Computed values

β-Si3N4(10-10) with 4.5 NH2 and 4.5 NH per nm², Cl atom (bonded to Zr; one of 2 alike) of intact adsorbed ZrCl4, coverage 0.76 per nm² by PBEsol ΔSCF on r2SCAN+rVV10 geometries (remark: its lab check passed, but had no case like this) → binding energy Eb of the chlorine 2p3/2 level with respect to the vacuum level of the surface without adsorbates (calibrated to one measured line) 202.29 eV
bare monoclinic ZrO2(-111), Cl atom (bonded to Mo; Cl-Mo 2.29 Å) of intact adsorbed MoOCl4, coverage 0.75 per nm² by HSE06 ΔSCF on r2SCAN+rVV10 geometries (remark: its lab check passed, but had no case like this; partly dissociated, with a bond stretched by over 18%; less sure, as electrons probably drifted into a level that the hole pulls down) → binding energy Eb of the chlorine 2p3/2 level with respect to the vacuum level of the surface without adsorbates (calibrated to one measured line) 203.70 eV
bare GaAs (110) substrate, Cl atom (in Cl3Si; bonded to Si; one of 6 alike) of the adsorbed product of the step Si2Cl6 → SiCl3* + SiCl3* (SiCl3 = trichlorosilyl), adsorption density 0.74 nm⁻² by r2SCAN ΔSCF on r2SCAN+rVV10 geometries (remark: its lab check passed, but had no case like this; the product may have lower forms) → binding energy Eb of the chlorine 2p3/2 level with respect to the vacuum level of the surface without adsorbates (calibrated to one measured line) 204.31 eV
Ir(111) with one fcc-bound O atom per four top-layer Ir atoms (2×2 periodicity), Cl atom (bonded to Si, and to Ir of the surface) of intact adsorbed SiCl2, adsorption density 0.98 nm⁻² by PBEsol ΔSCF on r2SCAN+rVV10 geometries (remark: its lab check passed, but had no case like this; a bond of the surface opens) → Cl 2p3/2 binding energy (referenced to the Fermi level, calibrated to one measured line) 198.74 eV